r2SCAN+rVV10 run on Y4GeTe3 (Cmmm) finished: net spin moment = 0.00 Bohr magnetons per atom
r2SCAN+rVV10 run on CsYZnTe3 (cesium yttrium zinc telluride) (#63) finished: net spin moment = 0.00 Bohr magnetons per atom
optB86b-vdW run on CdI2-type silicon(IV) sulfide finished: net spin moment = 0.00 Bohr magnetons per atom
r²SCAN run on Y4In2O (P21/m) (remark: the magnetic order is undecided) finished: net spin moment = 0.04 Bohr magnetons per atom